Computed values

amorphous In-Zn-O with In:Zn = 1:3, Zn atom (bonded to 4 O; 3.77 Å from the defect) at an O vacancy (charge +2; the missing O was bonded to 1 In and 3 Zn; nearest metals Zn at 1.7 Å, In at 2.0 Å, Zn at 2.6 Å, Zn at 3.1 Å and Zn at 3.2 Å)
functional: r2SCAN
remark: such values missed their lab check; a learned potential made the glass
C_Q (e²qQ/h) of ⁶⁷Zn: 20.0 MHz
asymmetry parameter of the nuclear quadrupole interaction: 0.80

silicon (100) surface in the 2×1 reconstruction with one chlorine atom bonded to each dimer atom, surface Cl atom (bonded to Ga of the adsorbate; 3.0 Å above the adsorbate-free surface's top heavy atom) beside reacted GaEt3 (split into C4H10ClGa (with Cl from the slab, with no bond to the surface) and C2H5 (on Si)), surface coverage 0.85 nm⁻²
functional: r2SCAN on r2SCAN+rVV10 geometries
remark: other products may be lower
ground-state Bader charge of Cl: -0.64 e
Bader charge of Cl with the core hole (hole charge included): 0.09 e